Calculated properties

Ti2NdNaO6 (P21/m) by DFT (r2SCAN) -> density 5.25 g/cm³
IrPdCu6 (Fm-3m) by DFT (r2SCAN) -> density 11.47 g/cm³, cohesive energy (E_coh) 4.32 eV per atom, Fermi-level density of states 0.633 per eV per atom
CaPF7 (P-1) by DFT (r2SCAN) -> density 3.19 g/cm³, E_hull (compound itself excluded from the hull) -19 meV atom⁻¹, cohesive energy (E_coh) 4.59 eV per atom
Ir2CoLuB2 (Cmmm) by DFT (r2SCAN) -> density 14.55 g/cm³, E_hull (compound itself excluded from the hull) -15 meV atom⁻¹, cohesive energy (E_coh) 6.62 eV per atom, Fermi-level density of states 0.26 per eV per atom
Ir3Co5P4 (P-42m) by DFT (PBE) -> density 10.82 g/cm³, E_hull (compound itself excluded from the hull) 43 meV atom⁻¹, cohesive energy (E_coh) 5.55 eV per atom, Fermi-level density of states 0.48 per eV per atom
CaY2CF4 (R-3m) by DFT (r2SCAN) -> density 4.48 g/cm³, E_hull (compound itself excluded from the hull) 9 meV atom⁻¹, cohesive energy (E_coh) 5.95 eV per atom
Ru2YSi2 (I4/mmm) by DFT (r2SCAN) -> density 6.97 g/cm³, E_hull (compound itself excluded from the hull) -170 meV atom⁻¹, cohesive energy (E_coh) 6.18 eV per atom, Fermi-level density of states 0.43 per eV per atom
CsBa2PtAu2 (Cmcm) by DFT (PBE) -> density 7.85 g/cm³, E_hull (compound itself excluded from the hull) 66 meV atom⁻¹, cohesive energy (E_coh) 3.27 eV per atom, Fermi-level density of states 0.47 per eV per atom
lithium metathiogermanate (Cmc21) by r²SCAN+rVV10 -> density 2.51 g/cm³, E_hull (compound itself excluded from the hull) -19 meV atom⁻¹, cohesive energy (E_coh) 3.78 eV per atom
Ru2ScSb (Fm-3m) by r²SCAN+rVV10 -> density 9.68 g/cm³, E_hull (compound itself excluded from the hull) -109 meV atom⁻¹, cohesive energy (E_coh) 5.77 eV per atom, Fermi-level density of states 0.04 per eV per atom
Y3Te4F (C2/m) by r²SCAN+rVV10 -> density 4.91 g/cm³, cohesive energy (E_coh) 5.06 eV per atom
B19 AuTi by r²SCAN+rVV10 -> density 12.21 g/cm³, E_hull (compound itself excluded from the hull) -20 meV atom⁻¹, cohesive energy (E_coh) 4.84 eV per atom, Fermi-level density of states 0.76 per eV per atom
AlTaO4 (I41md) by DFT (r2SCAN) -> density 7.30 g/cm³, E_hull (compound itself excluded from the hull) 42 meV atom⁻¹, cohesive energy (E_coh) 6.99 eV per atom [measured: AlTaO4 (alumotantite, Pbcn): density 7.47 g/cm³]
InTe2 (R-3m) by r²SCAN+rVV10 -> density 5.68 g/cm³, E_hull (compound itself excluded from the hull) 199 meV atom⁻¹, cohesive energy (E_coh) 2.70 eV per atom, Fermi-level density of states 0.36 per eV per atom
Mg2In (P-62m) by DFT (r2SCAN) -> density 4.01 g/cm³, E_hull (compound itself excluded from the hull) -7 meV atom⁻¹, cohesive energy (E_coh) 2.07 eV per atom, Fermi-level density of states 0.32 per eV per atom
BaCS3 (Pna21) by r²SCAN+rVV10 -> density 3.54 g/cm³, E_hull (compound itself excluded from the hull) 139 meV atom⁻¹, cohesive energy (E_coh) 4.75 eV per atom
K2SiAs2 (Ibam) by r²SCAN+rVV10 -> density 2.94 g/cm³, E_hull (compound itself excluded from the hull) -87 meV atom⁻¹, cohesive energy (E_coh) 3.14 eV per atom
3R-MoSe2 (R3m) by r²SCAN+rVV10 -> density 6.79 g/cm³, E_hull (compound itself excluded from the hull) -239 meV atom⁻¹, cohesive energy (E_coh) 4.53 eV per atom [measured: MoSe2 (P63/mmc): cohesive energy 4.55 eV per atom (heats of formation); MoSe2 (hexagonal, P63/mmc): density 6.9 g/cm³ (298 K)]
strontium fluoroiodide (Pnma) by DFT (r2SCAN) -> density 4.58 g/cm³, E_hull (compound itself excluded from the hull) 46 meV atom⁻¹, cohesive energy (E_coh) 4.41 eV per atom
Mo3Se2Br2 (P-1) by r²SCAN+rVV10 -> density 6.36 g/cm³, E_hull (compound itself excluded from the hull) 9 meV atom⁻¹, cohesive energy (E_coh) 4.43 eV per atom
Th2LiCCl2 (P-3m1) by DFT (r2SCAN) -> density 7.51 g/cm³, E_hull (compound itself excluded from the hull) 24 meV atom⁻¹, cohesive energy (E_coh) 5.37 eV per atom, Fermi-level density of states 0.32 per eV per atom
LaN (R3m) by BEEF-vdW -> density 6.68 g/cm³ [measured: LaN (cubic, Fm-3m): density 6.73 g/cm³ (298 K)]
K2H2TeO5 (C2/m) by DFT (r2SCAN) -> density 3.33 g/cm³, cohesive energy (E_coh) 3.66 eV per atom
NbTi2C3 (P-3m1) by DFT (r2SCAN) -> density 5.91 g/cm³, E_hull (compound itself excluded from the hull) 10 meV atom⁻¹, cohesive energy (E_coh) 7.33 eV per atom, Fermi-level density of states 0.26 per eV per atom